ligand-exchange intermediate for InF3(g) + BH3(g) → InHF2(g) + BH2F(g), singlet, with both the reactant and the product bonds
functional: ωB97X-D3(BJ)
In–F distance (bond broken in the reaction): 2.19 Å
Mayer bond order for the indium–fluorine bond that undergoes cleavage in the reaction: 0.28
B–H distance (bond broken in the reaction): 1.44 Å
Mayer bond order for the boron–hydrogen bond that undergoes cleavage in the reaction: 0.47
In–H distance (bond formed in the reaction): 1.81 Å
MBO of the In–H bond that forms in the reaction: 0.49

protolytic elimination of HF from InF3 + HCl to form InClF2 in the gas phase
functional: ωB97X-D3(BJ)
d(In-F) for the reacting bond of reactant 1: 1.92 Å
Mayer's bond order for the reacting indium-fluorine bond in the first-listed reactant: 0.91
In Hirshfeld charge (first reactant): 0.99 e
H–Cl interatomic distance for the bond undergoing reaction in the second reactant: 1.28 Å
Mayer bond order (MBO) of the reactive H–Cl bond in the second reactant: 0.99

gaseous InF3(CO)⁻, doublet, anion of: carbonyltrifluoroindium
functional: ωB97X-D3(BJ)
remark: the ion is at best metastable
In–F distance (center to ligand): 2.003 Å
In–C distance: 2.309 Å
minimum bond angle θ(C–In–F): 108 °
largest ∠C–In–F: 118 °
F-In-F bond angle: 108 °

gaseous InFCl2, name: dichlorofluoroindium
functional: ωB97X-D3(BJ)
In–F distance: 1.928 Å
In–Cl distance (center to ligand): 2.277 Å
Cl-In-Cl bond angle: 124 °
Cl–In–F angle: 118 °

gaseous InF3(NCMe), name: (acetonitrile)trifluoroindium
functional: ωB97X-D3(BJ)
In–F distance (center to ligand): 1.945 Å
In–N distance: 2.261 Å
F-In-F bond angle: 118 °
F–In–N angle: 99 °

exchange reaction InF3(g) + Al(C2H5)3(g) → In(C2H5)F2(g) + Al(C2H5)2F(g)
functional: ωB97X-D3(BJ)
d(In-F) for the reacting bond of reactant 1: 1.92 Å
Mayer's bond order for the reacting indium-fluorine bond in the first-listed reactant: 0.91
In Hirshfeld charge (first reactant): 0.99 e
Al–C interatomic distance for the bond undergoing reaction in the second reactant: 1.96 Å
Mayer bond order (MBO) of the reactive Al–C bond in the second reactant: 1.03
aluminum partial charge in reactant 2 (Hirshfeld scheme): 0.57 e

gaseous InF(OH)2
functional: PBE0-D3(BJ)
distance from the central In to the ligand F atom: 1.953 Å
distance from the central In to the ligand O atom: 1.958 Å
partial charge on the central In from IAO population analysis: 1.52 e
Bader charge of the central In atom: 1.91 e

gas-phase InF3 + SiCl3 abstraction product complex before separation into InF2 and SiCl3F, doublet state
functional: ωB97X-D3(BJ)
In–F distance (bond broken in the reaction): 2.63 Å
Mayer bond order for the indium–fluorine bond that undergoes cleavage in the reaction: 0.08
Si–F distance (bond formed in the reaction): 1.61 Å
MBO of the Si–F bond that forms in the reaction: 1.02

gaseous InFI, name: fluoroiodoindium
functional: ωB97X-D3(BJ)
In–F distance: 1.962 Å
In–I distance: 2.649 Å
F–In–I angle: 119 °

gaseous InF2Cl⁺, doublet, cation of: chlorodifluoroindium
functional: ωB97X-D3(BJ)
In–F distance (center to ligand): 1.866 Å
In–Cl distance: 2.615 Å
Cl–In–F angle: 98 °
F-In-F bond angle: 165 °

gas-phase InF3 + CH3 abstraction product complex before separation into InF2 and CH3F, doublet state
functional: ωB97X-D3(BJ)
In–F distance (bond broken in the reaction): 2.40 Å
Mayer bond order for the indium–fluorine bond that undergoes cleavage in the reaction: 0.16
C–F distance (bond formed in the reaction): 1.43 Å
MBO of the C–F bond that forms in the reaction: 0.76

gaseous InF3(PMe3)
functional: PBE0-D3(BJ)
distance from the central In to the ligand F atom: 1.961 Å
distance from the central In to the ligand P atom: 2.586 Å
partial charge on the central In from IAO population analysis: 1.42 e
Bader charge of the central In atom: 1.91 e

product complex of the vapor-phase ligand redistribution InF3 + Al(CH3)2Cl → InClF2 + Al(CH3)2F, spin multiplicity 1
functional: ωB97X-D3(BJ)
In–F distance (bond broken in the reaction): 4.03 Å
Mayer bond order for the indium–fluorine bond that undergoes cleavage in the reaction: 0.00
Al–Cl distance (bond broken in the reaction): 4.72 Å
Mayer bond order for the aluminum–chlorine bond that undergoes cleavage in the reaction: 0.00
In–Cl distance (bond formed in the reaction): 2.29 Å
MBO of the In–Cl bond that forms in the reaction: 1.04

gas-phase insertion reaction of SiH2 with InF3 giving In(SiH2F)F2
functional: ωB97X-D3(BJ)
d(In-F) for the reacting bond of reactant 1: 1.92 Å
Mayer's bond order for the reacting indium-fluorine bond in the first-listed reactant: 0.91
In Hirshfeld charge (first reactant): 0.99 e

gaseous InF3(C2H4), name: (ethylene)trifluoroindium
functional: ωB97X-D3(BJ)
In–F distance (center to ligand): 1.943 Å
In–C distance (center to ligand): 2.633 Å
smallest C2H4-In-F angle: 94 degrees
largest C2H4-In-F angle: 100 degrees
smallest F–In–F valence angle: 118 °
maximum bond angle θ(F-In-F): 119 °